DFT results

crystal & system & method & remark & result \\
\hline
pristine p(2×2)-reconstructed Ge(100) with buckled dimers & C atom (in C2H6N; bonded to 3 H and N; one of 2 alike) of reacted Ta(NMe2)5 (split into C8H24N4Ta (on Ge) and C2H6N (on Ge)), surface concentration Γ = 0.78 nm⁻² & r²SCAN ΔSCF on r²SCAN+rVV10 geometries & its lab check passed, but had no case like this; other products may be lower & core-level C 1s binding energy (from the vacuum level of the adsorbate-free surface, calibrated to one measured line) 289.98 eV \\
amorphous SiO2 with 2.1 OSiMe3 and 2.1 OH per nm² & C atom (in C4H8O; bonded to 2 H and 2 C; one of 2 alike) of reacted butanal (turned into C5H11O (with CH3 from the slab, on Si)), coverage 0.69 per nm² & PBEsol ΔSCF on r²SCAN+rVV10 geometries & its lab check passed, but had no case like this; one small patch, and a learned potential made the glass; the surface is metastable, as it has a lower form; other products may be lower & core-level C 1s binding energy (from the vacuum level of the adsorbate-free surface, calibrated to one measured line) 289.31 eV \\
monoclinic HfO2(-111) hydroxylated to 2.3 bridged and 2.3 terminal OH groups/nm² & C atom (in C6H17HfN3; bonded to 3 H and N; one of 5 alike) of the adsorbed product of the step O-Hf(NMe2)3* + O → O-Hf(NMe2)2(NMeCH2)* + OH (earlier: Hf(NMe2)4 binds at O-H and loses NMe2 as HNMe2), surface concentration Γ = 0.76 nm⁻² & PBEsol ΔSCF on r²SCAN+rVV10 geometries & its lab check passed, but had no case like this; the product may have lower forms & core-level C 1s binding energy (from the vacuum level of the adsorbate-free surface, calibrated to one measured line) 290.60 eV \\
clean wurtzite ZnO(10-10) & C atom (in C2H5Zn; bonded to 3 H and C) of the adsorbed product of the step ZnEt2 → ZnEt* + Et*, surface concentration Γ = 0.75 nm⁻² & r²SCAN ΔSCF on r²SCAN+rVV10 geometries & its lab check passed, but had no case like this; the product may have lower forms & core-level C 1s binding energy (from the vacuum level of the adsorbate-free surface, calibrated to one measured line) 290.05 eV \\
non-crystalline Ta2O5 carrying 4.7 OH per nm² of surface & C atom (in C3H8AlO2; bonded to H, O and 2 C) of the adsorbed product of the step O-AlMe(OiPr)* + H2O → O-Al(OH)(OiPr)* + CH4 (earlier: AlMe2(OiPr) monomer binds at O-H and loses Me as CH4), surface concentration Γ = 0.79 nm⁻² & r²SCAN ΔSCF on r²SCAN+rVV10 geometries & its lab check passed, but had no case like this; one small patch, and a learned potential made the glass; the surface is metastable, as it has a lower form; the product may have lower forms & core-level C 1s binding energy (from the vacuum level of the adsorbate-free surface, calibrated to one measured line) 290.76 eV \\
bare AlN(10-10) & C atom (in C12H10Co2O6; bonded to H, 2 C and 2 Co) of reacted dicobalt hexacarbonyl tert-butylacetylene (rearranged), coverage 0.59 per nm² & HSE06 ΔSCF on r²SCAN+rVV10 geometries & its lab check passed, but had no case like this; other products may be lower; less sure, as electrons probably drifted into a level that the hole pulls down & core-level C 1s binding energy (from the vacuum level of the adsorbate-free surface, calibrated to one measured line) 290.38 eV \\
bare Co(0001) & C atom (bonded to 2 H, O and C) of intact adsorbed BuOH, coverage 1.19 per nm² & r²SCAN ΔSCF on r²SCAN+rVV10 geometries & its lab check passed, but had no case like this & core-level C 1s binding energy (from the Fermi level, calibrated to one measured line) 286.46 eV \\
adsorbate-free Al (111) facet & C atom (in CH3Al; bonded to 3 H and Al) of the adsorbed product of the step AlMe2* → AlMe* + Me* (earlier: AlMe3 monomer dissociates at its bond to Me), surface concentration Γ = 0.91 nm⁻² & RPBE ΔSCF on r²SCAN+rVV10 geometries & its lab check passed, but had no case like this; the product may have lower forms & core-level C 1s binding energy (from the Fermi level, calibrated to one measured line) 283.74 eV \\